Calculated properties

Q: What does r2SCAN+rVV10 give for a neutral Se atom on As's site in clean GaAs(111)A-2×2 (1.66 nm² cell) (remark: includes a rearrangement of the surface)?
A: The Bader charge of the Se atom (in the second atomic layer (a fourfold site)) is -0.82 e.

Task: estimate the r2SCAN+rVV10 result for the reaction Zr(PEt3)* + 4 F* → Zr vacancy + ZrF4(PEt3)(g) at a top Zr atom (originally bonded to 6 F) on β-ZrF4(100) (1.54 nm² cell) (remark: not checked against measurements).
Answer: ΔE_des of the etch product 4.36 eV

Q: What does LAK on r2SCAN geometries give for an O atom (bonded to 2 In and 2 Zn; 2.45 Å from the defect) at an O vacancy (charge +2; the missing O was bonded to 1 In and 3 Zn; nearest metals Zn at 2.2 Å, In at 2.3 Å, Zn at 2.3 Å, Zn at 2.5 Å and Zn at 3.3 Å) in amorphous In-Zn oxide (In:Zn = 1:5) (remark: such values missed their lab check; a learned potential made the glass)?
A: The nuclear quadrupole coupling constant C_Q of ¹⁷O is 2.40 MHz.

Task: estimate the harmonic transition-state theory on r2SCAN+rVV10//rev-vdW-DF2 result for the reaction EtCpH* → (EtCp)* + H* on Al-terminated Ni2Al3(10-11) (EtCpH: 1-ethylcyclopentadiene) (remark: the same calculation in rev-vdW-DF2 missed its lab check on barriers).
Answer: log10(k_f/s⁻¹) at 200 °C 8.1, log10(k_f/s⁻¹) at 300 °C 9.1, log10(k_f/s⁻¹) at 400 °C 9.8, log10 k_b (s⁻¹ per site, unit coverages) at 300 °C 5.5 and common logarithm of the reaction probability per molecule striking the surface from the gas at 300 °C 0.0

Q: What does r2SCAN+rVV10//rev-vdW-DF2 give for cyclo[CCHCHCHCH] adsorbed on Si-terminated MnP-type RhSi(011) (axes b < a < c) precovered with 12.6 Si per nm² (periodic surface cell of 1.58 square nanometres) (remark: the same calculation in rev-vdW-DF2 missed its lab check on clean surfaces; the surface itself rearranges; the search may have missed a lower arrangement of the layer)?
A: The formation energy with CH4(g) and H2(g) as reference states is 5.91 eV and the coverage-induced change in adsorption energy from the clean surface (positive if weaker) is -0.30 eV.

Q: What does HSE06 on r2SCAN geometries give for an O atom (bonded to 2 Ga and 1 Zn; 3.93 Å from the defect) at interstitial H (charge +1; as a hydroxyl; nearest metals Ga at 2.3 Å, Ga at 2.6 Å, In at 2.7 Å, Zn at 3.0 Å and Ga at 3.2 Å) in a-InGaZnO (In:Ga:Zn = 1:4:1) (remark: such values missed their lab check; a learned potential made the glass)?
A: The nuclear quadrupole coupling constant C_Q of ¹⁷O is 5.22 MHz.

Task: estimate the r2SCAN+rVV10//rev-vdW-DF2 result for the reaction IrCl(CO)3* → IrCl(CO)2* + CO* on Si-terminated IrSi(011) (axes b < a < c) precovered with 7.6 Cl per nm² (1.57 nm² cell) (remark: the same calculation in rev-vdW-DF2 missed its lab check on clean surfaces' barriers; a bond is so stretched that an adsorbate may be little more than its pieces; the layer rearranges into a higher form than its reference, and a lower one may exist; an adsorbed state may be short-lived; it may split as it lands).
Answer: reaction barrier measured from the adsorbed reactant 0.35 eV

Q: What does r2SCAN+rVV10 on rescaled r2SCAN geometries give for Br trapped at a vacancy of Ni in AlNi3 [No. 221] (remark: not checked against measurements; run without spin, though r2SCAN would give the crystal moments; the small cell strains the interstitial, raising its energy)?
A: The log10 of the vacancy concentration per host atom required to trap 50% of the Br at 100 °C is -65.6, the log10 of the vacancy concentration per host atom required to trap 50% of the Br at 400 °C is -36.8 and the log10 of the vacancy concentration per host atom required to trap 50% of the Br at 800 °C is -23.4.

Task: estimate the harmonic transition-state theory on optB88-vdW//rev-vdW-DF2 result for the reaction SiI* + H* → HI* + Si* on Si-terminated TaSi2(10-12) precovered with 7.9 Si per nm² (1.53 nm² cell) (remark: the same calculation in rev-vdW-DF2 missed its lab check on clean surfaces' barriers).
Answer: log10 k_b (s⁻¹ per site, unit coverages) at 300 °C 12.8

Q: What does DFT (r2SCAN) give for an interstitial O2 molecule in amorphous Ga-Zn oxide (Ga:Zn = 1:2) (charge -2, as a peroxide ion, with O bonded to Zn at 1.98 Å, Zn at 2.03 Å, and O bonded to Zn at 1.91 Å, Zn at 2.01 Å) (remark: a learned potential made the glass)?
A: The d(O–O) is 1.464 Å, the highest harmonic LVM wavenumber of the defect in a rigid host is 932 cm-1 and the average net Bader charge on that O is -0.70 e.

Q: What does r2SCAN molecular dynamics give for one impact of a neutral 50 eV Ar atom on clean Ru(0001) surface (target at 0 K, bombarded at normal incidence, line of incidence 0.77 Å from Ru in the surface plane and 1.30 Å from Ru 2.0 Å beneath it, depth zero at the highest host atom, negative on the vacuum side) (remark: one trajectory, not a mean)?
A: The shortest projectile–atom distance in the 0.8 fs snapshot is 4.09 Å, the shortest projectile–atom distance in the 5 fs snapshot is 3.46 Å, the shortest projectile–atom distance in the 9.2 fs snapshot is 2.83 Å, the shortest projectile–atom distance in the 13.4 fs snapshot is 2.21 Å, the shortest projectile–atom distance in the 17.8 fs snapshot is 1.63 Å and the shortest projectile–atom distance in the 22 fs snapshot is 1.39 Å.

Task: estimate the DFT (r2SCAN) result for the asymmetric 33.6° grain boundary (-2 -13 5)/(-3 -3 2) (Σ33) in L12 Zr3Al (remark: a lower structure may exist; may depend on the cell's size).
Answer: site-to-nucleus distance of the largest interstitial site 2.48 Å

Task: estimate the DD-PBE0 on HSE06 geometries result for oxygen-site sulfur (S(O)) in monoclinic ZrO2 (charge -1, spin 1/2, on the O site with 3 Zr at a mean 2.09 Å, about C1 symmetry, nucleus: Zr with 7 O at 2.06 to 2.30 Å, 5.63 Å from the atom with the most spin) (remark: not checked against measurements).
Answer: quadrupole interaction constant eQV_zz/h for zirconium-91 -25.1 MHz

Q: What does HISS give for germanium-site molybdenum (Mo(Ge)) in tetragonal GeO2 (total magnetization (μB): 0 for q = +2, 1 for q = +1) (remark: such values missed their lab check)?
A: The relaxation energy in charge state +2, from the equilibrium geometry of charge state +1 is 0.97 eV, the Huang–Rhys S of the final charge state +2 after a vertical transition at the geometry of charge state +1 is 23, the effective vibrational energy ħΩ of the charge +2 state along the +2/+1 configuration coordinate is 33 meV, the relaxation energy in charge state +1, from the equilibrium geometry of charge state +2 is 1.22 eV, the Huang–Rhys S of the final charge state +1 after a vertical transition at the geometry of charge state +2 is 29 and the effective vibrational energy ħΩ of the charge +1 state along the +2/+1 configuration coordinate is 35 meV.

Task: estimate the RPBE//r2SCAN+rVV10 result for the ligand transfer F* + Al(CH3)3 → CH3* + AlF(CH3)2, which hands CH3 to a top Al atom (originally bonded to 3 O and 3 F; already with 1 CH3 in place of as many F) on surface-fluorinated α-Al2O3(0001), 15.3 F nm⁻² (in-plane supercell area: 1.37 nm2) (remark: r2SCAN+rVV10 missed its lab check on barriers; a surface atom is also pulled from its site; other bonds change too; the product has a lower form).
Answer: overall energy barrier, desorption included (largest energy rise from any state to any later state) 2.57 eV

Q: What does optB88-vdW//rev-vdW-DF2 give for PF3* on Rh(100) (periodic surface cell of 1.16 square nanometres)?
A: The E_ads per adsorbate at 6.0 nm⁻² (average, negative = bound) is -1.48 eV and the E_ads per adsorbate at 6.9 nm⁻² (average, negative = bound) is -1.18 eV.

Q: What does DFT (r2SCAN) give for an O atom (bonded to 3 In; 3.77 Å from the defect) at an O vacancy with one H 2.8 Å away (charge -1; as H on metal; the missing O was bonded to 4 In; the metals nearest to the vacant site are In at 1.8 Å, In at 2.1 Å, In at 2.1 Å, In at 2.6 Å and In at 3.7 Å) in amorphous In2O3 (remark: such values missed their lab check; a learned potential made the glass; it may ionize in a larger cell; metals trap two of the electrons, and in HSE06 such forms are almost never as stable as charge +1)?
A: The nuclear quadrupole coupling constant C_Q of ¹⁷O is 4.29 MHz and the quadrupolar asymmetry is 0.12.

Task: estimate the DFT (r2SCAN) result for vacancy-mediated migration of titanium in ZrB2 [No. 191] (Zr-site substitutional–vacancy pair, vacancy also on the Zr site) (remark: this method missed its lab check; may not be converged with the cell's size).
Answer: E_a for diffusion at constant c_v 5.75 eV

Task: estimate the DD-PBE0 on HSE06 geometries result for a pair made of silicon-site magnesium and silicon-site phosphorus (Mg(Si)–P(Si)) in 4H-SiC (4H polytype, charge +1, spin 1, on the quasi-cubic site of Si and the quasi-cubic site of Si, about C1 symmetry, nucleus: Si with 4 C at 1.85 to 1.89 Å, 3.77 Å from the atom with the most spin).
Answer: atomic spin population (Voronoi partitioning) 0.001 electrons

Task: estimate the transition-state theory with Eckart tunneling on ωB97M-V//ωB97X-D3(BJ) result for the gas-phase insertion RhCl3 + SiHCl → Rh(SiHCl2)Cl2 (remark: this method missed its lab check on rates; in ωB97M-V at 300 °C it's limited by collisions, so only an upper bound; a ground state's spin is unsure; overstated, as the saddle lies below the reactants; may be far slower at low pressure).
Answer: base-10 logarithm of the limiting high-pressure rate constant k_∞ in cm³ molecule⁻¹ s⁻¹ at 100 °C -9.5, base-10 logarithm of the limiting high-pressure rate constant k_∞ in cm³ molecule⁻¹ s⁻¹ at 200 °C -9.5, base-10 logarithm of the limiting high-pressure rate constant k_∞ in cm³ molecule⁻¹ s⁻¹ at 300 °C -9.4 and base-10 logarithm of the limiting high-pressure rate constant k_∞ in cm³ molecule⁻¹ s⁻¹ at 400 °C -9.4

Task: estimate the RPBE//rev-vdW-DF2 result for the reaction ZrCp2* → Zr(Cp)* + (Cp)* on Al-terminated D023-ZrAl3(110) (remark: this method puts whole depositions too far uphill).
Answer: reaction energy with each species adsorbed separately -0.78 eV

Q: What does PBEsol at r2SCAN's lattice give for lanthanum-site silicon (Si(La)) in hexagonal La2O3 (charge -1, Cs symmetry, local vibrational mode: the 2nd highest of 2) (remark: its lab check passed, but had no case like this; the structure may be metastable in r2SCAN)?
A: The harmonic vibrational frequency is 627 cm-1.

Task: estimate the transition-state theory on RPBE with PBEsol's prefactor result for a single adatom of Cu at a step of type A (square microfacet) on Hf(0001) (remark: the same calculation in r2SCAN+rVV10 missed its lab check on barriers; the slab's magnetism may be an artefact).
Answer: Γ_hop per path on the terrace at 25 °C 5.3e+09 s⁻¹, Γ_hop per path on the terrace at 100 °C 1.8e+10 s⁻¹ and Γ_hop per path on the terrace at 250 °C 6.8e+10 s⁻¹

Task: estimate the hybrid DFT (HSE06) result for Mn on Ga's site in zinc-blende GaP [F-43m] (net spin 4 μB at charge 0 and 5 μB at charge -1) (remark: such energies were too low in their lab check).
Answer: vertical emission energy for radiative capture of an electron by the defect in charge state 0 1.89 eV, E_abs for electron photoemission to the conduction band from q = -1 (vertical) 2.08 eV, vertical emission energy for radiative hole capture at charge state -1 0.18 eV and vertical photoionization energy for hole emission from charge state 0 0.37 eV